First-principles data

Calculations on a nearest-neighbor V_O–V_O pair in zircon (ZrSiO4) (charge 0, atom: Zr with 6 O at 2.12 to 2.32 Å, 2.2 Å from the defect) with r²SCAN ΔSCF (remark: such values missed their lab check, which had only other elements) yield a ΔE_B(Zr 3d) relative to the perfect crystal of -1.51 eV, an initial-state Zr 3d binding-energy shift with respect to the pristine crystal of -0.73 eV and a final-state relaxation contribution to the Zr 3d BE shift from the perfect-lattice value of -0.78 eV.
Calculations on substitutional F at the O site in a-InGaZnO with In:Ga:Zn = 2:1:3 (O site originally coordinated by two Zn (1.94, 1.97 Å) and two In (2.12, 2.27 Å), Fermi level at the CBM, relative to ½F2 and ½O2) with DD-PBE0 (remark: a learned potential made the glass; not checked against measurements; one site in one model; the ion has left its site, so it's more like an interstitial near a neutral vacancy) yield a formation energy in charge state -1 of -0.22 eV.